First-principles data

optB88-vdW on rev-vdW-DF2 geometries run on unmodified nickel (111), ordered monolayer of the phosphonic acid C12H27O3P (R-PO(OH)2 → RPO3H* + ½ H2, R = dodecyl), molecular coverage 3.85 nm⁻², 1 per periodic cell (remark: not checked against measurements; uncertain by about 0.2 μB) finished: spin moment of the ferromagnetic slab after coating minus that before = 0.2 μB per molecule